{"compound": "In2GaBP4", "space_group": "Pmm2, #25", "method": "AM05", "computed band gap [eV]": 0.45}